First-principles data

gas-phase dissociative ionization e⁻ + TiF2(NMe2) → TiF2 + NMe2⁺ + 2 e⁻ by B2GP-PLYP-D3(BJ)//ωB97X-D3(BJ) (remark: not checked against measurements; a ground state's spin is unsure; the ion is taken intact, though it has a lower isomer) -> E<sub>th</sub> (thermochemical, 0 K) 12.52 eV
gas-phase DEA reaction InCl<sub>2</sub>(NH<sub>2</sub>) + e⁻ → InCl(NH<sub>2</sub>)⁻ + Cl by CCSD(T)//ωB97X-D3(BJ) (remark: not checked against measurements) -> E<sub>th</sub> (thermochemical, 0 K) 1.23 eV
gas-phase dissociative electron attachment e⁻ + Mo(cod)(CO) → Mo(cod)⁻ + CO, cod: 1,5-cyclooctadiene by ωB97M-V//ωB97X-D3(BJ) (remark: not checked against measurements; a ground state's spin is unsure; spin-contaminated) -> E<sub>th</sub> (thermochemical, 0 K) 0.90 eV
gas-phase negative ion formation via e⁻ + CHBr<sub>3</sub> → CBr<sub>3</sub> + H⁻ by B2GP-PLYP-D3(BJ)//ωB97X-D3(BJ) (remark: not checked against measurements) -> E<sub>th</sub> (thermochemical, 0 K) 3.37 eV